Computed values

According to PBEsol at r2SCAN's lattice, the (Sc_{Al}–Hᵢ) defect complex in aluminum nitride (AlN) (Cs geometry, charge q = -1) has an average H–Al bond length over 2 bonds to the defect H of 1.793 Å.